| Formula | Symmetry | Functional | Remark | Result |
|---|---|---|---|---|
| CaAl | Cmcm | r²SCAN | - | mean atoms-in-molecules (AIM) charge on Ca 1.25 e; mean atoms-in-molecules (AIM) charge on Al -1.25 e |
| Sr₂Ag₃InBi₄ | P4̄m2 | r²SCAN+rVV10 | - | electronic density of states N(EF) with SO coupling 0.27 per eV per atom |
| TiMnFe | Imma | r²SCAN | - | shear modulus 85.1 GPa; E-modulus 208 GPa; negative ratio of transverse to axial strain 0.22; D_calc 6.53 g/cm^3; incompressibility K 123 GPa; elastic anisotropy index Aᵁ 0.18 |
| Cu3PuSe3 | R-3 | r²SCAN | - | density-of-states mass of conduction electrons 15 m0; effective density of states in the conduction band at 300 K 1.4e+21 per cm³; energy separation to the next conduction band of the same spin 0.01 eV; effective mass of a hole (m*h) 0.46 m0; mdh* 0.68 m0; valence-band effective DOS at 300 K 1.4e+19 per cm³ |
| EuSbO₂I | Cmcm | r²SCAN | - | effective mass of electrons 0.63 m0 |
| HfZr₂NiIr₂Al₃ | Amm2 | r²SCAN | - | C11 198 GPa; C12 155 GPa; C13 151 GPa; C22 257 GPa; C23 101 GPa; C33 260 GPa |
| CsHf₂(PO₄)₃ | R3̄c | r²SCAN | - | density-of-states mass of conduction electrons 3.7 m0; effective density of states in the conduction band at 300 K 1.8e+20 per cm³; spacing of the two lowest CBs 0.00 eV; effective mass of a hole (m*h) 7.7 m0; mdh* 6.4 m0; valence-band effective DOS at 300 K 4.1e+20 per cm³ |
| Y₂Ag₂GeSi | P6̄m2 | r²SCAN | - | interband ε2 at 0.5 eV 8.2; interband ε2 at 0.75 eV 8.0; interband ε2 at 1 eV 34; interband ε2 at 1.25 eV 40; interband ε2 at 1.5 eV 24; interband ε2 at 2 eV 22 |
| Ag2CuSiS4 | I-4 | r²SCAN | metallic, and in good metals electrons carry most of the heat | PBEsol Wiedemann-Franz electronic thermal conductivity κel at 300 K 5.5 W m⁻¹ K⁻¹; Pugh's ratio B/G 4.23; longitudinal acoustic velocity 4.57 km s⁻¹; shear-wave speed cs 1.94 km s⁻¹; Debye-averaged speed of sound 2.19 km s⁻¹; Debye temp. 240 K; minimum lattice thermal conductivity 0.63 W m⁻¹ K⁻¹ |
| Tl2Pd2O7 | Fd-3m | HSE | - | calculated minimum vertical gap between the valence and conduction bands 2.55 eV; calculated E_gap with SO coupling 2.44 eV; calculated direct band gap with SOC 2.44 eV |
| La2CoPtGe4 | Amm2 | r²SCAN | - | free-carrier plasma frequency 2.70 eV; rms electron group velocity at EF 3.79 ×10⁵ m/s; product of resistivity and mean free path 28.6 ×10⁻¹⁶ Ω m²; min. plasma freq. 1.55 eV; largest principal value of ωp 3.51 eV; resistivity scaling figure of merit ρλ for the best axis 18.9 ×10⁻¹⁶ Ω m² |
| RbAgHfTe₃ | P2₁/m | r²SCAN+rVV10 | - | bulk elastic modulus 28 GPa |